K4TaBiSb2O12 (#139)
functional: DFT-PBE
alloy formation enthalpy from the P4/mmm parent compounds K2TaSbO6 and K2BiSbO6: 4.748 meV atom⁻¹